According to PBEsol, monoclinic AgY2NaSe4 (P2/m) has a formation energy of -1.43 eV per atom.

According to optB88-vdW, rhombohedral TaYN2 (R-3m) has a formation energy of -1.71 eV per atom.

According to HSE06, tetragonal RbLi2PS4 (I-42m) (remark: doubtful: it includes the strain energy of another functional's geometry) has a formation energy of -1.05 eV per atom.

At the r2SCAN+SOC level, tetragonal AlGaCu (P4/nmm) shows a formation energy of -0.16 eV per atom.